DFT results

Q: What does HSE03+SOC give for a neutral Pt-on-S antisite (site 1 of 4) in a sheet of SnPt3S8 (36-atom cell) (remark: doubtful)?
A: The ionisation energy is 6.7 eV.

Q: What does BLYP give for neutral Cd on the Sn site in Cd$_3$Sn$_3$WO$_{12}$ [R3, #146] (cell size N$_{atoms}$ = 38)?
A: The net μ$_{spin}$ per cell is 1.924 Bohr magnetons and the maximum local spin moment is 0.346 Bohr magnetons.

Task: estimate the DFT-HSE06 result for Ba$_2$As [Pnma, #62].
Answer: D(E) averaged from about 0.4 eV below to about 0.4 eV above E$_F$ 0.583 states/eV per atom

Task: estimate the rVV10 result for a free-standing 2D crystal of CdBr$_2$ (cadmium(II) bromide) [R-3m, #166] (N = 2 layers).
Answer: electron band mass 0.29 m_0

Task: estimate the DFT (LDA) result for LiTaIrAl [F-43m, #216].
Answer: theoretical band-gap energy 0.4 eV

Q: What does HSE12s give for Rh replacing Nb in C15 NbCo$_2$ (1 out of 8) (remark: doubtful: the cells may be in different spin or electronic states, so their differences needn't come from the stated change)?
A: The D(E) averaged from about 0.4 eV below to about 0.4 eV above E$_F$ is 0.405 states/eV per atom and the net μ$_{spin}$ per cell is 38.02 Bohr magnetons.

Task: estimate the DFT-r2SCAN result for a neutral Pd vacancy (next to 10 Pd and 2 Zn) in Pd$_5$Zn [P-62m, #189] (cell size N$_{atoms}$ = 36).
Answer: D(E) averaged from about 0.4 eV below to about 0.4 eV above E$_F$ 1.193 states/eV per atom

Task: estimate the vdW-DF-cx result for Li$_6$AsPS$_2$Se$_6$ [Cm, #8] (remark: doubtful: it includes the strain energy of another functional's geometry).
Answer: formation energy referenced to the Cm phases of Li$_3$PSSe$_3$ and Li$_3$AsSSe$_3$ 0.772 meV atom⁻¹

Task: estimate the MACE-MPA-0 (machine-learned potential) result for a neutral O vacancy (site 5 of 6) in LiZnBO$_3$ [P-1, #2] (48-atom cell, μ$_i$ = μ$_i$(pure element)).
Answer: formation energy E$_f$ 5.5 eV

Task: estimate the DFT-r2SCAN result for Ca4BiTe2Br [Cccm].
Answer: lowest photon energy hν with α ≥ 10 μm⁻¹ 2.284 eV, optical reflectance for 589 nm light 26.21 %, refractive index at a wavelength of 589 nm 3.069, absorption index k at 589 nm 0.280, refractive index at a wavelength of 193 nm 1.553 and absorption index k at 193 nm 1.844

Q: What does DFT-PBEsol give for a neutral In vacancy (12-fold site) in LaRuIn$_5$ [P4/mmm, #123] (cell size N$_{atoms}$ = 28)?
A: The D(E) averaged from about 0.4 eV below to about 0.4 eV above E$_F$ is 0.580 states/eV per atom.

Task: estimate the DFT-PBEsol result for a neutral Ni vacancy (next to 4 In and 8 Ni) in Ni$_6$InSn [P4/mmm, #123] (cell size N$_{atoms}$ = 32) (remark: doubtful).
Answer: net μ$_{spin}$ per cell 2.009 Bohr magnetons

Task: estimate the PET-OMAD-S (machine-learned potential) result for a neutral Sr vacancy in Sr$_2$Rh$_4$Sn$_3$Bi [P-4m2, #115] (30-atom cell, μ$_i$ = μ$_i$(pure element)).
Answer: formation energy E$_f$ 3.4 eV

Task: estimate the DFT-PBEsol result for Cs$_2$PbSbH (010) [P2$_1$/m, #11] (7.0 Å thick).
Answer: γ$_{surf}$ 0.3 J m-2

Task: estimate the RPA@PBEsol result for NbCo$_3$C$_4$ [Pm-3m, #221] (remark: doubtful: it includes the strain energy of another functional's geometry).
Answer: formation energy referenced to the Fm-3m phases of NbC and CoC 94.41 meV atom⁻¹

Task: estimate the rev-vdW-DF2 result for a neutral In vacancy in Ag$_9$In$_2$Bi [P4/mmm, #123] (cell size N$_{atoms}$ = 24).
Answer: D(E) averaged from about 0.4 eV below to about 0.4 eV above E$_F$ 0.304 states/eV per atom